Relaxed structures from a DFT study of an As vacancy near the interface of pseudomorphic In0.5Ga0.5As on InP(001)

They can include metastable forms and reference structures, such as a clean host or a free molecule. Learned potentials proposed many of the starting structures, and made any amorphous part.

A periodic cell (As111Ga48In144P80, charge -1), relaxed in HSE06:
383
Lattice="11.8138 11.8138 0 -11.8138 11.8138 0 0 0 35.5036" pbc="T T T"
As -1.542 1.582 0.754
As 1.534 4.354 0.755
As -7.457 7.495 0.758
As -1.537 7.493 0.755
As 4.369 7.489 0.753
As -4.386 10.278 0.759
As 1.533 10.261 0.755
As 7.436 10.26 0.754
As -7.447 13.398 0.752
As -1.544 13.404 0.758
As 4.364 13.398 0.754
As -4.378 16.17 0.754
As 1.521 16.173 0.758
As 7.435 16.169 0.754
As -1.545 19.304 0.753
As 1.524 22.076 0.753
In -0.012 0.013 2.197
Ga -2.96 2.971 2.242
Ga 2.953 2.97 2.243
In -5.918 5.925 2.189
In 0.002 5.927 2.194
In 5.906 5.928 2.197
Ga -8.879 8.88 2.248
Ga -2.957 8.893 2.232
Ga 2.955 8.879 2.244
Ga 8.853 8.877 2.245
In -5.922 11.843 2.212
In -0.003 11.835 2.189
In 5.901 11.831 2.194
Ga -2.962 14.793 2.25
Ga 2.944 14.787 2.24
In -0.015 17.741 2.202
As -1.6 4.474 3.679
As 4.309 4.473 3.687
As -4.323 7.401 3.662
As 1.602 7.38 3.688
As -7.532 10.386 3.694
As -1.597 10.383 3.683
As 4.307 10.379 3.689
As 10.202 10.379 3.69
As -10.224 13.286 3.68
As -4.321 13.304 3.7
As 1.589 13.289 3.684
As 7.496 13.287 3.685
As -1.619 16.301 3.701
As 4.295 16.29 3.682
As -4.318 19.199 3.693
As 1.568 19.206 3.698
In -0.002 2.97 5.132
Ga -2.959 5.956 5.14
In -5.923 8.886 5.128
In 0.013 8.892 5.137
In -0.014 14.79 5.13
In 5.894 14.788 5.132
Ga 2.962 5.928 5.185
In 5.91 8.892 5.153
Ga -8.897 11.832 5.196
Ga -2.959 11.836 5.173
Ga 2.948 11.837 5.179
Ga 8.845 11.832 5.188
In -5.906 14.816 5.164
Ga 2.934 17.747 5.171
Ga -2.971 17.76 5.21
In -0.031 20.7 5.168
As 1.583 4.443 6.617
As -4.337 4.491 6.571
As -1.582 7.418 6.604
As 4.332 7.413 6.636
As -4.327 10.345 6.615
As 1.603 10.346 6.636
As -7.495 13.313 6.615
As -1.594 13.319 6.622
As 4.314 13.319 6.625
As 10.221 13.325 6.616
As 1.56 16.267 6.618
As 4.294 19.242 6.615
As -10.293 10.376 6.668
As 7.481 10.361 6.651
As -4.347 16.303 6.679
As -1.632 19.261 6.678
Ga -2.967 3.03 8.028
Ga 2.952 2.965 8.081
In -5.92 5.945 8.07
In 0.006 5.944 8.084
Ga -2.953 8.874 8.085
Ga 2.997 8.891 8.127
In -5.914 11.825 8.085
In -0.001 11.83 8.085
In 5.895 11.849 8.128
Ga -2.964 14.79 8.094
Ga 2.932 14.792 8.08
In -0.026 17.75 8.092
Ga 2.915 20.701 8.092
In 5.914 6.01 8.195
Ga 8.822 8.922 8.199
In 11.705 11.824 8.182
As -1.585 4.459 9.531
As -4.313 7.392 9.549
As -10.227 13.303 9.546
As 1.592 13.3 9.548
As 7.496 13.414 9.479
As 4.281 16.3 9.525
As 4.31 4.44 9.557
As 1.606 7.399 9.555
As -7.506 10.346 9.551
As -1.584 10.341 9.552
As 4.389 10.308 9.623
As -4.318 13.296 9.554
As -1.607 16.264 9.567
As 1.541 19.24 9.573
As 7.424 7.536 9.738
As 10.041 10.466 9.725
In 0.033 3.007 11.002
Ga -2.955 5.902 11.022
Ga 2.954 5.911 11.031
In -5.91 8.865 11.013
In 0.02 8.874 11.032
Ga -8.865 11.828 11.014
Ga -2.951 11.812 11.015
Ga 2.993 11.823 10.995
In -5.918 14.767 11.019
In -0.006 14.766 11.015
In 5.864 14.804 10.971
Ga -3.011 17.728 11.014
Ga 2.928 17.747 11.014
In -0.06 20.766 11.004
Ga 8.58 12.031 11.266
In 5.97 9.084 11.458
As -1.521 1.559 12.481
As -4.31 4.41 12.474
As 1.596 4.454 12.5
As -1.579 7.379 12.479
As 4.287 7.355 12.506
As -10.219 10.342 12.483
As -4.32 10.34 12.485
As 1.628 10.334 12.481
As 4.459 13.174 12.457
As -7.496 13.281 12.493
As -1.575 13.268 12.488
As -4.325 16.232 12.5
As 1.646 16.186 12.476
As -1.541 19.135 12.469
As 4.33 19.183 12.483
In 6.526 11.481 13.076
In 0.005 0.019 13.926
Ga 2.94 2.945 13.941
Ga -8.85 8.849 13.926
Ga -2.945 8.853 13.934
Ga -2.947 14.742 13.933
Ga 3.054 14.664 13.909
In -5.884 5.883 13.952
In 0 5.914 13.981
In 5.862 5.868 13.953
Ga 3.008 8.877 13.996
In -5.907 11.806 13.971
In 0.033 11.789 13.954
Ga 8.881 14.741 13.962
In 0.063 17.641 13.977
Ga -2.721 20.306 14.23
As 4.501 10.442 15.185
As 7.469 13.099 15.188
As -1.601 4.414 15.429
As 4.297 4.381 15.444
As -4.305 7.393 15.414
As 1.596 7.408 15.431
As -7.502 10.302 15.421
As -1.581 10.305 15.415
As 10.222 10.305 15.395
As -10.226 13.295 15.43
As -4.306 13.296 15.426
As 1.647 13.266 15.405
As -1.576 16.182 15.425
As 4.348 16.175 15.395
As 1.625 19.185 15.412
As -4.373 19.115 15.516
In 5.821 8.938 16.847
Ga 3.058 11.711 16.76
Ga 8.806 11.806 16.817
In 5.947 14.601 16.769
Ga 2.988 17.67 16.847
In -0.012 2.947 16.908
Ga -2.961 5.887 16.867
Ga 2.94 5.903 16.868
In -5.898 8.844 16.903
In -0.001 8.842 16.923
Ga -8.862 11.799 16.859
Ga -2.939 11.794 16.857
In -5.911 14.739 16.915
In 0.046 14.717 16.89
Ga -2.935 17.637 16.909
In 0.02 20.632 16.901
As -4.392 4.425 18.266
As 4.385 7.291 18.323
As -10.279 10.403 18.339
As -4.364 10.412 18.344
As 1.576 10.411 18.308
As 7.441 10.393 18.325
As 4.386 13.15 18.302
As -1.511 13.175 18.338
As 10.264 13.163 18.311
As 1.555 16.304 18.334
As -1.525 19.077 18.346
As 4.386 19.076 18.333
As 1.532 4.503 18.351
As -1.545 7.274 18.353
As -7.445 13.174 18.355
As -4.372 16.28 18.378
In -0.003 5.892 19.948
In 5.908 5.906 19.935
In -2.951 8.843 19.906
In 2.956 8.84 19.887
In -5.9 11.791 19.947
In 0.038 11.782 19.923
In 5.917 11.793 19.926
In -2.929 14.724 19.913
In 2.986 14.726 19.868
In 8.858 14.742 19.874
In -8.862 14.753 19.902
In 0.022 17.691 19.94
In 5.925 17.653 19.899
In 2.963 20.642 19.889
In -2.955 20.655 19.889
In -0.013 23.609 19.929
P 1.464 1.475 21.39
P -1.477 4.383 21.388
P -4.441 7.362 21.375
P 1.475 7.389 21.398
P 7.385 7.388 21.399
P -7.377 10.291 21.393
P -1.455 10.303 21.39
P 4.444 10.298 21.39
P -4.429 13.285 21.408
P 1.49 13.292 21.386
P 7.384 13.291 21.391
P -7.373 16.213 21.394
P -1.456 16.203 21.399
P 4.446 16.194 21.385
P 1.48 19.196 21.398
P -1.471 22.109 21.394
In -2.952 5.886 22.846
In -8.86 11.795 22.846
In 2.966 11.796 22.848
In 2.968 17.695 22.845
In -0.002 2.936 22.884
In 2.957 5.894 22.853
In -5.902 8.826 22.875
In 0.007 8.846 22.889
In 5.911 8.848 22.887
In -2.939 11.791 22.855
In 8.863 11.798 22.851
In 0.02 14.745 22.884
In 5.916 14.747 22.885
In -5.901 14.757 22.886
In -2.944 17.704 22.851
In 0.006 20.658 22.885
P -4.423 4.422 24.347
P 1.48 4.423 24.343
P -1.482 7.361 24.341
P 4.428 7.365 24.347
P -10.33 10.33 24.346
P -4.423 10.319 24.336
P 1.488 10.333 24.346
P 7.392 10.332 24.348
P -7.388 13.27 24.339
P -1.472 13.271 24.345
P 4.431 13.27 24.347
P 10.333 13.269 24.348
P -4.42 16.239 24.347
P 1.491 16.236 24.346
P -1.477 19.178 24.346
P 4.428 19.172 24.346
In 0.002 5.896 25.818
In -2.95 8.846 25.818
In 2.958 8.851 25.82
In -5.902 11.799 25.809
In 0.007 11.803 25.821
In 5.912 11.804 25.823
In -8.858 14.756 25.815
In -2.946 14.756 25.817
In 2.962 14.755 25.821
In 8.864 14.757 25.821
In -5.902 17.712 25.819
In 0.008 17.709 25.818
In 5.912 17.708 25.822
In -2.948 20.664 25.819
In 2.959 20.661 25.817
In 0.004 23.617 25.82
P -1.475 4.425 27.297
P -4.43 7.376 27.297
P 1.475 7.377 27.295
P -7.38 10.33 27.292
P -1.475 10.329 27.294
P 4.433 10.331 27.298
P -10.337 13.284 27.295
P -4.43 13.28 27.288
P 1.479 13.284 27.297
P 7.384 13.285 27.299
P -7.382 16.236 27.292
P -1.472 16.237 27.294
P 4.434 16.237 27.299
P -4.429 19.191 27.295
P 1.478 19.19 27.296
P -1.474 22.144 27.297
In 0.002 2.95 28.77
In -2.951 5.904 28.774
In 2.955 5.902 28.769
In -5.904 8.857 28.77
In 0.001 8.856 28.771
In 5.91 8.857 28.77
In -8.857 11.809 28.768
In -2.952 11.809 28.768
In 2.956 11.81 28.774
In 8.864 11.81 28.772
In -5.904 14.761 28.765
In 0.004 14.764 28.77
In 5.91 14.764 28.775
In -2.95 17.717 28.768
In 2.957 17.717 28.772
In 0.004 20.67 28.77
P -1.482 1.485 30.247
P 1.481 4.424 30.245
P -7.389 7.392 30.247
P -1.484 7.393 30.249
P 4.424 7.39 30.244
P -10.332 10.331 30.245
P -4.426 10.331 30.246
P 1.48 10.33 30.247
P 7.388 10.33 30.246
P -7.389 13.298 30.243
P -1.483 13.297 30.243
P 4.424 13.298 30.249
P -4.426 16.236 30.24
P 1.482 16.237 30.246
P -1.482 19.205 30.244
P -4.426 4.426 30.251
In 0.001 0.003 31.703
In -2.952 2.957 31.743
In 2.954 2.956 31.739
In -5.907 5.913 31.709
In 0.001 5.91 31.705
In 5.908 5.909 31.7
In -8.86 8.864 31.741
In -2.954 8.866 31.744
In 2.954 8.863 31.739
In 8.861 8.863 31.739
In -5.907 11.818 31.703
In -0.001 11.818 31.705
In 5.908 11.817 31.704
In -2.953 14.771 31.736
In 2.953 14.771 31.743
In 0 17.724 31.702
P -1.473 4.46 33.201
P 4.434 4.458 33.196
P -4.441 7.374 33.205
P 1.47 7.37 33.198
P -7.381 10.367 33.199
P -1.475 10.369 33.202
P 4.434 10.365 33.197
P 10.34 10.365 33.196
P -10.345 13.277 33.198
P -4.439 13.28 33.194
P 1.466 13.278 33.2
P 7.375 13.277 33.199
P -1.475 16.273 33.195
P 4.431 16.274 33.201
P -4.439 19.182 33.195
P 1.467 19.184 33.197
In 0 2.963 34.657
In -2.954 5.919 34.703
In 2.955 5.917 34.7
In -5.912 8.876 34.662
In 0.001 8.872 34.654
In 5.907 8.869 34.653
In -8.863 11.824 34.702
In -2.958 11.832 34.702
In 2.953 11.824 34.7
In 8.859 11.823 34.701
In -5.907 14.779 34.653
In -0.004 14.78 34.655
In 5.904 14.777 34.655
In -2.956 17.731 34.699
In 2.947 17.733 34.703
In -0.004 20.683 34.654

A periodic cell (As111Ga48In144P80, charge -2, net moment 1 μB), relaxed in HSE06:
383
Lattice="11.8138 11.8138 0 -11.8138 11.8138 0 0 0 35.5036" pbc="T T T"
As -1.543 1.583 0.753
As 1.53 4.354 0.753
As -7.456 7.494 0.754
As -1.543 7.493 0.755
As 4.365 7.489 0.752
As -4.389 10.275 0.755
As 1.527 10.261 0.753
As 7.433 10.261 0.752
As -7.448 13.395 0.753
As -1.547 13.402 0.754
As 4.361 13.399 0.753
As -4.381 16.169 0.753
As 1.519 16.174 0.754
As 7.433 16.17 0.753
As -1.546 19.304 0.752
As 1.525 22.076 0.752
In -0.01 0.015 2.196
Ga -2.961 2.972 2.242
Ga 2.95 2.969 2.243
In -5.919 5.927 2.192
In -0.003 5.925 2.195
In 5.902 5.927 2.196
Ga -8.876 8.879 2.248
Ga -2.965 8.891 2.234
Ga 2.948 8.879 2.243
Ga 8.852 8.879 2.244
In -5.921 11.837 2.213
In -0.009 11.835 2.191
In 5.898 11.832 2.194
Ga -2.964 14.791 2.249
Ga 2.94 14.79 2.24
In -0.015 17.741 2.202
As -1.604 4.474 3.681
As 4.306 4.472 3.684
As -4.326 7.399 3.67
As 1.594 7.381 3.686
As -7.527 10.379 3.696
As -1.609 10.386 3.682
As 4.299 10.382 3.684
As 10.203 10.38 3.686
As -10.225 13.286 3.682
As -4.321 13.3 3.699
As 1.58 13.294 3.68
As 7.492 13.291 3.682
As -1.618 16.296 3.697
As 4.291 16.293 3.68
As -4.321 19.2 3.688
As 1.573 19.204 3.694
In -0.006 2.97 5.137
In -5.927 8.877 5.147
In -0.004 8.89 5.134
In 5.902 8.893 5.146
In -0.016 14.792 5.142
In 5.89 14.793 5.133
Ga 2.954 5.928 5.182
Ga -2.964 5.951 5.152
Ga -8.89 11.831 5.195
Ga -2.961 11.839 5.185
Ga 2.941 11.845 5.174
Ga 8.845 11.838 5.182
In -5.91 14.81 5.162
Ga 2.933 17.747 5.18
Ga -2.97 17.758 5.2
In -0.025 20.7 5.16
As 1.582 4.442 6.62
As -4.342 4.486 6.583
As -1.585 7.412 6.612
As 4.32 7.416 6.628
As -4.33 10.345 6.623
As 1.576 10.359 6.619
As 7.476 10.365 6.632
As -7.495 13.312 6.62
As -1.597 13.325 6.635
As 4.301 13.33 6.616
As 10.217 13.325 6.619
As 1.559 16.27 6.625
As 4.294 19.229 6.636
As -10.28 10.371 6.658
As -4.345 16.296 6.664
As -1.621 19.251 6.657
Ga -2.972 3.023 8.045
Ga 2.951 2.967 8.091
In 0.004 5.936 8.097
Ga -2.955 8.872 8.095
Ga 2.96 8.895 8.099
In -5.915 11.827 8.1
In 0.001 11.843 8.108
In 5.897 11.865 8.105
Ga -2.966 14.805 8.111
Ga 2.93 14.798 8.1
In 5.884 17.735 8.105
In -0.025 17.753 8.107
Ga 2.911 20.697 8.108
In 5.905 5.994 8.167
Ga 8.836 8.923 8.156
In 11.728 11.826 8.165
As -1.587 4.45 9.542
As 7.466 13.421 9.489
As 4.315 4.443 9.56
As -4.316 7.39 9.556
As 1.604 7.404 9.558
As -7.509 10.346 9.56
As -1.587 10.343 9.558
As 4.302 10.381 9.559
As -10.226 13.302 9.551
As -4.321 13.304 9.563
As 1.589 13.316 9.571
As -1.621 16.29 9.582
As 4.287 16.269 9.568
As 1.533 19.247 9.588
As 7.455 7.509 9.672
As 10.081 10.435 9.675
In 0.016 2.981 11.022
Ga -2.964 5.894 11.031
Ga 2.969 5.926 11.036
In -5.915 8.86 11.026
In 0.018 8.879 11.041
Ga -8.877 11.817 11.031
Ga -2.95 11.821 11.027
In -5.909 14.783 11.039
In -0.009 14.799 11.025
Ga 2.91 17.738 11.023
Ga 3.012 11.893 11.07
Ga 8.584 11.948 11.149
In 5.817 14.729 11.062
Ga -2.969 17.788 11.069
In -0.103 20.714 11.056
In 5.885 9.046 11.202
As -4.318 4.398 12.473
As 1.599 4.453 12.494
As -1.579 7.374 12.481
As 4.322 7.379 12.514
As -10.246 10.343 12.49
As -4.321 10.343 12.488
As 1.626 10.343 12.483
As -7.496 13.284 12.492
As -1.575 13.281 12.49
As 10.257 13.311 12.46
As 1.592 16.243 12.505
As -4.325 16.261 12.505
As 4.321 19.181 12.487
As 4.527 13.073 12.607
As -1.692 19.282 12.577
In 6.964 11.052 13.219
Ga 3.047 14.66 13.84
Ga 2.947 2.95 13.947
Ga -2.946 8.851 13.935
Ga 8.878 14.717 13.943
Ga -2.948 14.764 13.935
Ga 2.947 20.665 13.926
In 0.006 5.912 13.983
In 5.91 5.917 14.008
Ga 3.022 8.9 13.992
Ga 8.614 8.961 14.037
In -5.908 11.81 13.976
In 0.032 11.799 13.961
In 11.78 11.806 13.976
In -0.036 17.745 13.954
In 5.921 17.687 13.954
As 4.553 10.417 15.175
As 7.504 13.061 15.177
As -1.594 4.396 15.414
As 4.306 4.396 15.433
As -4.306 7.388 15.41
As 1.613 7.409 15.421
As -7.505 10.304 15.419
As -1.582 10.306 15.413
As 10.248 10.267 15.446
As -10.225 13.297 15.421
As -4.306 13.305 15.424
As 1.654 13.282 15.391
As -1.577 16.197 15.425
As 4.332 16.158 15.376
As 1.616 19.186 15.414
As -4.313 19.141 15.529
Ga 3.085 11.721 16.717
In 5.952 14.578 16.724
In 5.845 8.882 16.847
Ga 8.885 11.806 16.81
Ga 2.985 17.664 16.825
In -0.003 2.944 16.91
Ga -2.956 5.873 16.852
Ga 2.951 5.905 16.87
In -5.901 8.842 16.897
In 0.01 8.843 16.91
Ga -8.863 11.802 16.861
Ga -2.94 11.799 16.854
In 0.047 14.726 16.872
In -5.907 14.755 16.915
Ga -2.942 17.654 16.904
In 0.032 20.641 16.916
As -4.392 4.409 18.244
As 1.536 4.507 18.35
As -1.539 7.27 18.338
As 4.378 7.286 18.345
As -4.365 10.412 18.339
As 1.597 10.416 18.282
As 7.457 10.399 18.303
As 4.4 13.144 18.288
As -1.509 13.181 18.331
As 10.282 13.18 18.337
As 1.557 16.305 18.33
As 4.383 19.071 18.324
As -10.256 10.403 18.358
As -7.44 13.182 18.35
As -4.364 16.281 18.385
As -1.514 19.074 18.353
In 2.993 14.721 19.847
In 0 5.894 19.942
In -2.947 8.84 19.891
In 2.954 8.846 19.885
In -5.899 11.794 19.941
In 0.048 11.781 19.897
In 5.935 11.781 19.905
In -2.931 14.721 19.912
In 8.86 14.748 19.874
In -8.857 14.755 19.9
In 5.93 17.645 19.877
In -5.902 17.712 19.938
In 0.024 17.69 19.937
In 2.978 20.641 19.893
In -2.953 20.661 19.87
In 0.004 23.609 19.934
P 1.474 1.479 21.399
P -1.475 4.391 21.39
P -4.438 7.357 21.363
P 1.473 7.392 21.399
P 7.39 7.391 21.395
P -7.364 10.292 21.401
P -1.447 10.302 21.377
P 4.449 10.302 21.384
P -4.427 13.28 21.411
P 1.496 13.289 21.375
P 7.385 13.289 21.387
P -7.371 16.211 21.402
P -1.452 16.198 21.401
P 4.45 16.19 21.375
P 1.488 19.194 21.399
P -1.466 22.108 21.392
In -2.952 5.89 22.843
In 2.957 5.895 22.849
In -8.853 11.795 22.846
In -2.932 11.785 22.846
In 2.97 11.796 22.838
In 8.868 11.798 22.84
In -2.941 17.704 22.842
In 2.974 17.691 22.836
In 0 2.939 22.881
In -5.892 8.822 22.87
In 0.005 8.848 22.884
In 5.913 8.848 22.877
In 0.025 14.74 22.875
In 5.917 14.744 22.876
In -5.898 14.753 22.885
In 0.009 20.656 22.878
P -4.423 4.422 24.344
P 1.481 4.425 24.344
P -1.482 7.364 24.343
P 4.43 7.367 24.345
P -10.327 10.329 24.345
P -4.415 10.316 24.336
P 1.489 10.335 24.343
P 7.394 10.333 24.344
P -7.384 13.269 24.345
P -1.468 13.267 24.341
P 4.432 13.27 24.344
P 10.334 13.27 24.346
P -4.417 16.239 24.345
P 1.495 16.233 24.342
P -1.474 19.177 24.344
P 4.433 19.169 24.342
In 0.002 5.898 25.815
In -2.948 8.846 25.82
In 2.958 8.852 25.814
In -5.897 11.795 25.806
In 0.01 11.802 25.817
In 5.914 11.803 25.816
In -8.857 14.757 25.812
In -2.943 14.754 25.809
In 2.963 14.754 25.817
In 8.864 14.757 25.816
In -5.901 17.712 25.813
In 0.011 17.707 25.81
In 5.914 17.706 25.818
In -2.947 20.664 25.811
In 2.962 20.659 25.81
In 0.005 23.617 25.814
P -1.476 4.425 27.296
P -4.43 7.375 27.298
P 1.476 7.379 27.294
P -7.378 10.328 27.29
P -1.473 10.33 27.295
P 4.433 10.332 27.296
P -10.337 13.284 27.293
P -4.428 13.28 27.287
P 1.479 13.284 27.297
P 7.384 13.285 27.297
P -7.381 16.238 27.291
P -1.471 16.237 27.291
P 4.434 16.236 27.298
P -4.429 19.192 27.292
P 1.479 19.189 27.292
P -1.474 22.145 27.294
In 0.002 2.95 28.767
In -2.951 5.902 28.772
In 2.955 5.903 28.765
In -5.905 8.856 28.768
In 0.002 8.856 28.769
In 5.91 8.857 28.766
In -8.856 11.809 28.763
In -2.951 11.81 28.766
In 2.957 11.81 28.77
In 8.863 11.81 28.768
In -5.903 14.761 28.759
In 0.003 14.763 28.767
In 5.91 14.763 28.771
In -2.949 17.717 28.763
In 2.957 17.717 28.769
In 0.004 20.669 28.764
P -1.483 1.485 30.245
P -4.427 4.425 30.25
P 1.48 4.425 30.244
P -7.39 7.392 30.246
P -1.484 7.392 30.248
P 4.423 7.391 30.243
P -10.333 10.331 30.241
P -4.427 10.331 30.244
P 1.48 10.331 30.247
P 7.387 10.331 30.244
P -7.39 13.298 30.24
P -1.483 13.298 30.243
P 4.423 13.299 30.248
P -4.427 16.237 30.238
P 1.48 16.238 30.245
P -1.483 19.205 30.241
In 0 0.003 31.7
In -2.953 2.957 31.741
In 2.954 2.956 31.735
In -5.908 5.912 31.706
In 0 5.91 31.703
In 5.907 5.909 31.698
In -8.862 8.865 31.737
In -2.956 8.865 31.741
In 2.953 8.863 31.738
In 8.86 8.863 31.736
In -5.909 11.818 31.699
In -0.002 11.818 31.703
In 5.907 11.817 31.703
In -2.955 14.772 31.734
In 2.952 14.771 31.74
In -0.002 17.725 31.7
P -1.475 4.46 33.199
P 4.432 4.458 33.194
P -4.442 7.374 33.201
P 1.467 7.37 33.197
P -7.384 10.367 33.194
P -1.478 10.368 33.199
P 4.431 10.366 33.197
P 10.338 10.365 33.195
P -10.346 13.277 33.195
P -4.442 13.28 33.192
P 1.464 13.278 33.198
P 7.373 13.277 33.198
P -1.477 16.274 33.193
P 4.429 16.274 33.199
P -4.441 19.183 33.194
P 1.465 19.185 33.195
In -0.002 2.963 34.655
In -2.957 5.92 34.702
In 2.952 5.917 34.699
In -5.914 8.875 34.657
In -0.004 8.871 34.654
In 5.904 8.87 34.652
In -8.864 11.824 34.7
In -2.961 11.831 34.699
In 2.949 11.825 34.7
In 8.857 11.823 34.7
In -5.91 14.777 34.654
In -0.007 14.78 34.654
In 5.902 14.778 34.655
In -2.958 17.731 34.698
In 2.946 17.733 34.701
In -0.005 20.683 34.654
